Simulation summary

Q: What does HSE06 hybrid DFT give for the selenium-selenium pair (Se_Si–Se_Si) in diamond cubic Si (space group Fd-3m) (charge +1, spin 1/2, about D3d symmetry, nucleus: Si with 4 Si at 2.35 to 2.36 Å, 4.41 Å from the atom with the most spin, mean of 6 alike) (remark: probably depends on the cell's size; sensitive to the k-mesh)?
A: The net spin on the atom (in its Voronoi cell) is 0.002 electrons and the net s spin on the atom (in its PAW sphere) is 0.001 electrons.